Q: What does r2SCAN give for an O atom (bonded to 1 Ga and 2 Zn; 2.81 Å from the defect) at interstitial H (charge -1; as H on metal; nearest metals Zn at 1.7 Å, In at 1.9 Å, Zn at 3.2 Å, Ga at 3.3 Å and Ga at 3.3 Å) in amorphous In-Ga-Zn oxide (In:Ga:Zn = 1:1:2) (remark: not checked against measurements; a learned potential made the glass; usually not the lowest form at this charge; without the cell's charged background, about 0.2 eV higher per unit of positive charge; with the core hole its sign may differ)?
A: The initial-state ΔBE(O 1s) vs. the O mean in the defect-free film is -0.26 eV and the initial-state O 1s core-level binding energy shift relative to the same atom in the defect-free structure is 0.04 eV.